DFT results

Q: What does DFT (PBEsol) give for LiLu4AlSe8 (F-43m)?
A: The unit-cell edge length a is 11.21 Å, the density is 6.433 g/cc, the average nearest-neighbor distance is 2.540 Å, the shortest Lu–neighbor distance in the first coordination shell is 2.705 Å and the longest Lu–X distance (X = first-shell neighbor) is 2.850 Å.